hybrid DFT (HSE06) gives CuCo3 (space group P-6m2, #187) a density of states within about 0.4 eV of the Fermi level of 0.304 states/eV per atom, a spin polarisation near the Fermi level of -27.56 % and a largest spin moment on one atom of 2.125 μB. AM05 gives a neutral niobium antisite on the zinc site (Nb_Zn) in ZnPd6Nb (space group P4/mmm, #123) (32-atom cell) a density of states within about 0.4 eV of the Fermi level of 0.340 states/eV per atom. r²SCAN0 predicts that nitrogen replacing oxygen (N_O) (next to 2 Ge) in AlYGeO5 (space group Pbam, #55) (1 in 20) has a computed widest gap near the Fermi level of 3.455 eV, a computed gap between filled and empty levels of 3.371 eV, a net spin moment of the cell of 1 μB and a largest spin moment on one atom of 0.696 μB. DFT (r2SCAN) gives TaTi5 (space group P-62m, #189) (remark: doubtful: it includes the strain energy of another functional's geometry) a formation energy of 0.1 eV per atom.